{"compound": "α-cristobalite SiO2(101) with 4.9 single silanols per nm²", "system": "band of the antisymmetric Ge-O stretch of OH bonded to Ge (one mode per cell) at the reacting site before the step Ge-O-H* + Hf(NMe2)4 → Ge-O-Hf(NMe2)3* + HNMe2 (earlier: GeCl4 binds at O-H and loses Cl as HCl, then H2O replaces the grafted group's Cl with OH, releasing HCl (three times)), 1.6 nm² cell", "method": "rev-vdW-DF2", "remark": "such values missed their lab check in r2SCAN+rVV10", "ω_harm [cm-1]": 747}